{"formula": "Ge2SSe", "case": "free-standing 2D crystal, in-plane strain: +2.4%, biaxial", "xc": "HSE06@PBE", "ionization energy [eV]": 5.2}
{"formula": "ZrSe2", "case": "free-standing 2D crystal, uniaxial ΔL/L0 = +6% along the in-plane direction orthogonal to a shortest lattice vector", "xc": "DFT (r2SCAN)", "ionization energy [eV]": 5.9}
{"formula": "GeBrI", "case": "free-standing 2D crystal", "xc": "HSE06@PBE", "remark": "doubtful", "ionization energy [eV]": 6.7}
{"formula": "CoCrCl6", "case": "free-standing 2D crystal, uniaxially strained by +2% along a shortest lattice vector", "xc": "DFT-LDA", "ionization energy [eV]": 6.4}
{"formula": "Mo2SeS3", "case": "free-standing 2D crystal, in-plane strain: +0.8%, biaxial", "xc": "DFT (PBE)", "ionization energy [eV]": 5.7}
{"formula": "SnPtSe4", "case": "free-standing 2D crystal, in-plane strain: +1.5%, biaxial", "xc": "DFT (PBEsol)", "ionization energy [eV]": 5.6}
{"formula": "WMoS4", "case": "sheet, +6% uniaxial strain in its plane, at right angles to a shortest lattice vector, other dimensions held", "xc": "DFT (PBE)", "ionization energy [eV]": 5.7}
{"formula": "Sn4N4Cl3Br", "case": "free-standing 2D crystal, at the lattice parameters of Ti4N4Cl3Br", "xc": "hybrid DFT (HSE06)", "remark": "doubtful", "ionization energy [eV]": 6.5}
{"formula": "GeS", "case": "free-standing 2D crystal, in-plane strain: +1%, biaxial", "xc": "DFT (PBE)", "remark": "doubtful: it relaxed to a cell whose proportions differ from the given one's by over 8%", "ionization energy [eV]": 5.1}
{"formula": "Zr2PtS3Se3", "case": "free-standing 2D crystal", "xc": "rVV10", "ionization energy [eV]": 5.7}
{"formula": "Pt2SSe3", "case": "free-standing 2D crystal, at the lattice parameters of Ge2SSe3", "xc": "DFT (PBEsol)", "remark": "doubtful", "ionization energy [eV]": 5.3}
{"formula": "WTe2", "case": "free-standing 2D crystal", "xc": "DFT (PBE)", "ionization energy [eV]": 4.6}
{"formula": "SnSiSSe3", "case": "free-standing 2D crystal, at the lattice parameters of SnGeSSe3", "xc": "DFT (r2SCAN)", "remark": "doubtful", "ionization energy [eV]": 6.1}
{"formula": "MoSe2", "case": "free-standing 2D crystal, at the lattice parameters of MoS2", "xc": "DFT (PBE)", "ionization energy [eV]": 5.1}
{"formula": "GaTe", "case": "sheet, +2% uniaxial strain in its plane, at right angles to a shortest lattice vector", "xc": "PBEsol+D3", "ionization energy [eV]": 5.1}
{"formula": "BiI3", "case": "sheet", "xc": "PBEsol+D3(BJ)", "ionization energy [eV]": 6.4}
{"formula": "MgAl2H8", "case": "free-standing 2D crystal, in-plane strain: +1.5%, biaxial", "xc": "hybrid DFT (HSE06)", "ionization energy [eV]": 8.7}
{"formula": "ZnGe2O3", "case": "free-standing 2D crystal", "xc": "DFT-LDA", "ionization energy [eV]": 4.9}
{"formula": "GeBiSbTe4", "case": "free-standing 2D crystal", "xc": "HSE06@PBE", "ionization energy [eV]": 5.3}
{"formula": "Ga2TeSe", "case": "free-standing 2D crystal, in-plane strain: +3%, biaxial", "xc": "DFT-LDA", "remark": "doubtful", "ionization energy [eV]": 5.9}
{"formula": "Sb4Se3Te3", "case": "free-standing 2D crystal", "xc": "WC", "remark": "doubtful", "ionization energy [eV]": 5.0}
{"formula": "Sb2S3", "case": "free-standing 2D crystal", "xc": "HSE06@PBE", "ionization energy [eV]": 5.8}
{"formula": "In4TeSe2S", "case": "free-standing 2D crystal", "xc": "DFT (r2SCAN)", "remark": "doubtful", "ionization energy [eV]": 6.0}
{"formula": "ZrS2", "case": "free-standing 2D crystal", "xc": "DFT-LDA", "ionization energy [eV]": 6.5}
{"formula": "Zr4SSe7", "case": "free-standing 2D crystal", "xc": "DFT (PBE)", "ionization energy [eV]": 5.7}
{"formula": "TeMoO6", "case": "free-standing 2D crystal, in-plane strain: +4.5%, biaxial", "xc": "DFT (PBEsol)", "remark": "doubtful", "ionization energy [eV]": 7.5}
{"formula": "WSeTe", "case": "free-standing 2D crystal, in-plane strain: +1%, biaxial", "xc": "hybrid DFT (HSE06)", "remark": "doubtful", "ionization energy [eV]": 5.6}
{"formula": "In6TeS5", "case": "free-standing 2D crystal, uniaxially strained by -0.75% along a shortest lattice vector", "xc": "HSE06@PBE", "remark": "doubtful", "ionization energy [eV]": 6.8}
{"formula": "ScSbTe3", "case": "free-standing 2D crystal", "xc": "DFT (PBEsol)", "ionization energy [eV]": 5.4}
{"formula": "MnNi2Cl6", "case": "free-standing 2D crystal", "xc": "SCAN", "ionization energy [eV]": 6.7}
{"formula": "ZrSSe", "case": "free-standing 2D crystal, at the lattice parameters of SnSSe", "xc": "DFT-LDA", "ionization energy [eV]": 6.0}
{"formula": "Ge2SiP3", "case": "free-standing 2D crystal, in-plane strain: +4.5%, biaxial", "xc": "PBE+D3(BJ)", "ionization energy [eV]": 5.6}